Simulation summary

| Formula | Symmetry | Method | Remark | top zone-centre optical mode [cm⁻¹] |
|---|---|---|---|---|
| AlCuNi | P3m1, trigonal | SevenNet-0 (machine-learned potential) | without LO-TO splitting | 406 |